DFT results

[rVV10] PtNb2Se6 (space group C2/m), neutral Se vacancy (site 3 of 3), 27-atom cell, from the pure elements: formation energy E_f = 1.73 eV
[LDA] Na2CS3 (space group C2/c), neutral Li_i, 36-site supercell, all Δμ = 0 relative to the elemental phases (remark: doubtful: it includes the strain energy of another functional's geometry): formation energy E_f = -0.96 eV
[PBEsol] Cu6MoO8 (space group Pm-3), neutral Mo_Cu, 30-site supercell, all Δμ = 0 relative to the elemental phases (remark: doubtful): formation energy E_f = -0.84 eV
[HSE06] ZrTi7C4 (space group Pm), neutral v_C (site 3 of 3), 36-site supercell, all Δμ = 0 relative to the elemental phases (remark: doubtful: it includes the strain energy of another functional's geometry): formation energy E_f = 3.34 eV
[PET-OMat-S (machine-learned potential)] FeCo2S4 (space group I41/amd), neutral Fe_Co, 28-site supercell, all Δμ = 0 relative to the elemental phases: formation energy E_f = 0.15 eV
[r2SCAN] Ag11CuSn3Sb (space group Pmm2), neutral Sb_Ag (site 5 of 6), 32-site supercell, all Δμ = 0 relative to the elemental phases: formation energy E_f = 1.18 eV
[PBEsol] RbMgH2F (space group P4/mmm), neutral H_i, 40-site supercell, all Δμ = 0 relative to the elemental phases: formation energy E_f = 2.32 eV
[LDA] MgIrRhAl (space group F-43m), neutral v_Al, 32-site supercell, all Δμ = 0 relative to the elemental phases (remark: doubtful: it includes the strain energy of another functional's geometry): formation energy E_f = 5.69 eV
[r2SCAN] RbMg4Sb3 (space group R-3m), neutral v_Sb (8-fold site), 32-site supercell, all Δμ = 0 relative to the elemental phases: formation energy E_f = 3.39 eV
[BEEF-vdW] CuGa2Te4 (space group P-42m), neutral v_Te, 28-site supercell, all Δμ = 0 relative to the elemental phases (remark: doubtful: it includes the strain energy of another functional's geometry): formation energy E_f = 1.38 eV
[LDA] In3Al4P6As (space group Cm), neutral v_In (site 2 of 3), 42-site supercell, all Δμ = 0 relative to the elemental phases (remark: doubtful: it includes the strain energy of another functional's geometry): formation energy E_f = 4.51 eV
[PBEsol] Sr2Fe3O3S2 (space group Pbam), neutral v_O (3-fold site), 40-site supercell, all Δμ = 0 relative to the elemental phases: formation energy E_f = 3.54 eV
[HSE06] Hf2ZnC (space group P21/m), neutral C vacancy, 32-atom cell, from the pure elements (remark: doubtful: it includes the strain energy of another functional's geometry): formation energy E_f = 2.90 eV
[r2SCAN+SOC] Nb2WMo (space group P4/mmm), neutral v_Mo, 32-site supercell, all Δμ = 0 relative to the elemental phases (remark: doubtful: it includes the strain energy of another functional's geometry): formation energy E_f = 3.12 eV
[HSE06] LaAl4 (space group I4/mmm), neutral v_Al (4-fold site), in the lanthanum-rich limit, using a cell of 25 atoms (remark: doubtful: it includes the strain energy of another functional's geometry): formation energy E_f = -0.03 eV
[SevenNet-0 (machine-learned potential)] Li2PbF6 (space group R3), neutral F vacancy (site 1 of 2), 36-atom cell, from the pure elements: formation energy E_f = 2.19 eV
[r2SCAN+rVV10] Ca2Ni3CuSi2 (space group P3m1), neutral v_Si (next to 3 Cu and 3 Ni), 32-site supercell, all Δμ = 0 relative to the elemental phases: formation energy E_f = 3.30 eV
[vdW-DF-cx] MoCu3Se4 (space group P-43m), neutral v_Se, 32-site supercell, all Δμ = 0 relative to the elemental phases (remark: doubtful: it includes the strain energy of another functional's geometry): formation energy E_f = 2.82 eV
[rVV10] GeBiTe3 (space group P-1), neutral v_Te (6-fold site), 30-site supercell, all Δμ = 0 relative to the elemental phases: formation energy E_f = 0.65 eV
[PBEsol] SnGe9Si2 (space group P-4m2), neutral F_i, 48-site supercell, all Δμ = 0 relative to the elemental phases: formation energy E_f = -2.09 eV
[HSE06] CdZn7Se2Te6 (space group Pmm2), neutral v_Zn (site 5 of 5), 32-site supercell, all Δμ = 0 relative to the elemental phases (remark: doubtful: it includes the strain energy of another functional's geometry): formation energy E_f = 3.41 eV
[PBEsol] 1:2 ordered perovskite Ba3CoTa2O9, neutral v_Ba (site 1 of 2), 30-site supercell, all Δμ = 0 relative to the elemental phases: formation energy E_f = 6.67 eV
[r2SCAN+SOC] Cs2Cd2AsBi (space group P4mm), neutral v_As, 24-site supercell, all Δμ = 0 relative to the elemental phases (remark: doubtful: it includes the strain energy of another functional's geometry): formation energy E_f = 2.32 eV
[BEEF-vdW] Zr2V3W (space group R-3m), neutral Zr_V, 24-site supercell, all Δμ = 0 relative to the elemental phases (remark: doubtful: it includes the strain energy of another functional's geometry): formation energy E_f = 0.96 eV
[r2SCAN] La2MnPt3As4 (space group P-4m2), neutral v_As (site 2 of 3), 30-site supercell, all Δμ = 0 relative to the elemental phases (remark: not the ground state; doubtful: it includes the strain energy of another functional's geometry): formation energy E_f = 0.28 eV
[HSE06] Mg2LaSi2 (space group I4/mmm), neutral La_Mg, 25-site supercell, all Δμ = 0 relative to the elemental phases (remark: doubtful: it includes the strain energy of another functional's geometry): formation energy E_f = 0.83 eV
[r2SCAN+SOC] In7AsSb6 (space group I-4m2), neutral Sb interstitial, 28-atom cell, from the pure elements (remark: doubtful: it includes the strain energy of another functional's geometry): formation energy E_f = 2.73 eV
[PET-OMAD-S (machine-learned potential)] Nb8Al (space group Fmmm), neutral v_Nb (next to 1 Al and 13 Nb), in the aluminum-rich limit, using a cell of 36 atoms: formation energy E_f = 2.54 eV
[PBEsol] Au3Ag7In2 (space group P3m1), neutral Au_Ag (site 3 of 7), 48-site supercell, all Δμ = 0 relative to the elemental phases: formation energy E_f = -0.14 eV
[r2SCAN+D3(BJ)] Cs4Cu2SbBi (space group Amm2), neutral v_Sb, 32-site supercell, all Δμ = 0 relative to the elemental phases: formation energy E_f = 3.35 eV
[PBEsol] MgCo6SbAs3 (space group P-6m2), neutral v_Co (4-fold site), 33-site supercell, all Δμ = 0 relative to the elemental phases: formation energy E_f = 0.09 eV
[PET-OMAD-S (machine-learned potential)] Sc3Pd12Sn (space group P4/mmm), neutral v_Pd (site 4 of 5), 32-site supercell, all Δμ = 0 relative to the elemental phases: formation energy E_f = 1.79 eV